{"compound": "tetragonal Y5Al2Te", "space_group": "I4/mcm, #140", "method": "r2SCAN meta-GGA", "number of electrons in occupied 5p states per Te atom": 4.4, "occupied Te 5p band center relative to the Fermi level [eV]": -4.47}
{"compound": "orthorhombic Zr3Cu4Ge4", "space_group": "Immm, #71", "method": "r2SCAN meta-GGA", "Cu–Ge nearest-neighbor distance [Å]": 2.38, "Zr–Ge nearest-neighbor distance [Å]": 2.80, "Zr–Cu nearest-neighbor distance [Å]": 2.90}
{"compound": "tetragonal RbInNpCl6", "space_group": "P42nm, #102", "method": "r2SCAN+U", "In quadrupolar coupling constant CQ (absolute value) [MHz]": 23.8, "highest zero-field quadrupole resonance frequency of the In nuclei [MHz]": 3.95}
{"compound": "Y2AgTe", "space_group": "Cmcm", "method": "r2SCAN+rVV10", "unscreened free-carrier plasma energy ħω_p [eV]": 2.77, "minimum Drude plasma frequency over polarization directions [eV]": 1.64, "lowest plasmon energy [eV]": 14.14, "plasmonic figure of merit −ε′/ε″ at 633 nm": 0.32, "percentage of solar radiation absorbed by an opaque slab [%]": 51, "T_vis of a 10 nm film [%]": 57}
{"compound": "TlNpVCl6", "space_group": "P-31c", "method": "r2SCAN+U+rVV10", "magnitude of the spin contribution to the neptunium magnetic moment in the presence of SOC [μB]": 3.55, "magnitude of the spin contribution to the vanadium magnetic moment in the presence of SOC [μB]": 2.49}
{"compound": "trigonal Sr2PtZn6", "space_group": "P-3m1, #164", "method": "r2SCAN meta-GGA", "mean Sr Bader volume [Å3]": 18.4, "mean Pt Bader volume [Å3]": 27.9, "mean Zn Bader volume [Å3]": 18.6}
{"compound": "Li2SrPbBr6", "space_group": "R3", "method": "r2SCAN + SOC", "energy separation of the spin-split valence bands [meV]": 100, "conduction band spin-splitting energy [meV]": 52, "conduction-band spin-splitting coefficient α [eV Å]": 0.36}
{"compound": "rhombohedral Eu2SI2", "space_group": "R-3m, #166", "method": "r2SCAN+rVV10 shifted to the HSE06 gap", "long-wavelength refractive index": 2.45, "high-frequency dielectric constant": 6.01, "refractive index at a wavelength of 589 nm": 1.97, "double refraction at long wavelengths": 0.353, "double refraction for 589 nm light": 0.463, "photon energy hν at the 1 per micron onset of direct absorption [eV]": 1.78}
{"compound": "Mg2SbH", "space_group": "P21/m", "method": "r2SCAN meta-GGA", "mean Mg Bader volume [Å3]": 7.5, "mean Sb Bader volume [Å3]": 59.5, "mean H Bader volume [Å3]": 15.7}
{"compound": "Tl2BaTa2O7", "space_group": "I4/mmm", "method": "r2SCAN + SOC", "energy separation of the spin-split valence bands [meV]": 0.00, "valence-band spin-splitting coefficient α [eV Å]": 0.00, "conduction band spin-splitting energy [meV]": 0.00, "conduction-band spin-splitting coefficient α [eV Å]": 0.00}
{"compound": "RbNaZn2F6", "space_group": "P4/mmm", "method": "r2SCAN meta-GGA", "formation enthalpy [eV per atom]": -2.8}
{"compound": "hexagonal niobium", "space_group": "P63/mmc, #194", "method": "r2SCAN meta-GGA", "lightness (L*)": 84, "a* (CIELAB colour)": -1, "colour coordinate b*": 3, "CIE 1976 a,b chroma": 3}
{"compound": "triclinic C9H10ClFO2S", "space_group": "P-1, #2", "method": "r2SCAN+rVV10 shifted to the HSE06 gap", "refractive index at 589 nm for light polarized at 55° to a": 1.58, "RI at 589 nm (vibration direction 42° from b)": 1.78, "index of refraction at 589 nm for light polarized 29° from the c-axis": 1.90}
{"compound": "tetragonal Mg2AgIn", "space_group": "P4/mmm, #123", "method": "r2SCAN meta-GGA", "free-carrier plasma frequency [eV]": 7.92, "Fermi-surface rms average of vF [×10⁵ m/s]": 12.6, "ρλ [×10⁻¹⁶ Ω m²]": 10.1, "smallest intraband plasma frequency [eV]": 7.55, "ωp,max [eV]": 8.62, "resistivity × MFP along the best axis [×10⁻¹⁶ Ω m²]": 8.73}
{"compound": "rhombohedral CaPd4ZnAl2", "space_group": "R-3m, #166", "method": "r2SCAN meta-GGA", "width of the hyperbolic region [eV]": 0.00, "average interband dielectric loss factor ε″ over the 800–2500 nm band": 29}
{"compound": "monoclinic C4H10CdN6OS2", "space_group": "P2/c, #13", "method": "r2SCAN+rVV10", "effective mass of electrons along the crystallographic b axis [m0]": 4.0, "electron effective mass at 13° from [101] [m0]": 4.9, "electron effective mass at 12° from [10−1] [m0]": 25}
{"compound": "YZn3N3", "space_group": "P63/mmc", "method": "r2SCAN shifted to the HSE06 gap", "refractive index for 589 nm light polarised normal to the c axis": 2.75, "refractive index along the c axis at 589 nm": 2.69}
{"compound": "orthorhombic Sr2PO3N", "space_group": "Pnma, #62", "method": "r2SCAN meta-GGA", "average Bader charge of Sr [e]": 1.62, "average Bader charge of P [e]": 3.73, "average Bader charge of O [e]": -1.60, "average Bader charge of N [e]": -2.16}
{"compound": "rhombohedral IrCu3", "space_group": "R-3m, #166", "method": "r2SCAN meta-GGA", "reflectance (λ = 450 nm) [%]": 60, "reflectance (λ = 550 nm) [%]": 66, "reflectance (λ = 633 nm) [%]": 69, "reflectance (λ = 650 nm) [%]": 68}
{"compound": "hexagonal BaMgGa4", "space_group": "P6/mmm, #191", "method": "r2SCAN meta-GGA", "Vzz at the Ba nucleus [×10²¹ V/m²]": -3.53, "asymmetry parameter of the electric field gradient at Ba": 0.00, "Ba quadrupolar coupling constant CQ (absolute value) [MHz]": 20.2, "highest zero-field quadrupole resonance frequency of the Ba nuclei [MHz]": 10.1, "Vzz at the Mg nucleus [×10²¹ V/m²]": 0.16, "asymmetry parameter of the electric field gradient at Mg": 0.00}
{"compound": "ZrFe4Al8", "space_group": "I4/mmm", "method": "r2SCAN meta-GGA", "magnetic moment per atom [μB per atom]": 0.5}
{"compound": "FrBiSe2", "space_group": "R-3m", "method": "HSE06 hybrid DFT", "computed bandgap energy [eV]": 1.6}
{"compound": "cubic MgFeIr2", "space_group": "Fm-3m, #225", "method": "r2SCAN meta-GGA", "μ_0M_s [T]": 0.87, "spin polarization of the density of states at the Fermi level [%]": 51}
{"compound": "monoclinic TiTa2W2Mo4", "space_group": "C2/m, #12", "method": "r2SCAN meta-GGA", "Ti 3d projected DOS at the Fermi level (states/eV per Ti atom)": 0.54, "Ta 5d projected DOS at the Fermi level (states/eV per Ta atom)": 0.35, "W 5d projected DOS at the Fermi level (states/eV per W atom)": 0.38, "Mo 4d projected DOS at the Fermi level (states/eV per Mo atom)": 0.39}
{"compound": "tetragonal ScMg3", "space_group": "P4/mmm, #123", "method": "r2SCAN meta-GGA", "formation enthalpy [eV per atom]": 0.0}
{"compound": "triclinic Ba3Mn3N5", "space_group": "P-1, #2", "method": "r2SCAN meta-GGA", "number of electrons in occupied 5p states per Ba atom": 5.9, "centre of gravity of the occupied Ba 5p states with respect to the top of the valence band [eV]": -13.48, "number of electrons in occupied 3d states per Mn atom": 5.3, "centre of gravity of the occupied Mn 3d states with respect to the top of the valence band [eV]": -2.97, "number of electrons in occupied 2p states per N atom": 4.3, "centre of gravity of the occupied N 2p states with respect to the top of the valence band [eV]": -3.78}
{"compound": "trigonal HfPd3Zn2", "space_group": "P-3m1, #164", "method": "r2SCAN meta-GGA", "width of the hyperbolic region [eV]": 0.00, "average interband dielectric loss factor ε″ over the 800–2500 nm band": 36}
{"compound": "monoclinic RbSrCrO4", "space_group": "P21/m, #11", "method": "r2SCAN+U", "effective mass of electrons [m0]": 4.70}
{"compound": "RbYIn2Cl6", "space_group": "R3", "method": "r2SCAN+rVV10", "E_above_hull [meV per atom]": 57, "cohesive energy per atom [eV per atom]": 3.76, "crystal density [g/cm^3]": 3.25}
{"compound": "orthorhombic La2Pd2In", "space_group": "Cmmm, #65", "method": "r2SCAN meta-GGA", "closest Pd–Pd contact distance [Å]": 2.83, "Pd–In nearest-neighbor distance [Å]": 2.90, "La–Pd nearest-neighbor distance [Å]": 3.00}
{"compound": "orthorhombic KSrNb2O6F", "space_group": "Immm, #71", "method": "r2SCAN meta-GGA", "VB1–VB2 splitting [eV]": 0.04}
{"compound": "EuBi3V4O16", "space_group": "P-4m2", "method": "r2SCAN meta-GGA", "number of electrons in occupied 6p states per Bi atom": 1.1, "centre of gravity of the occupied Bi 6p states with respect to the top of the valence band [eV]": -4.07, "number of electrons in occupied 3d states per V atom": 2.9, "centre of gravity of the occupied V 3d states with respect to the top of the valence band [eV]": -3.28, "number of electrons in occupied 2p states per O atom": 4.8, "centre of gravity of the occupied O 2p states with respect to the top of the valence band [eV]": -2.33}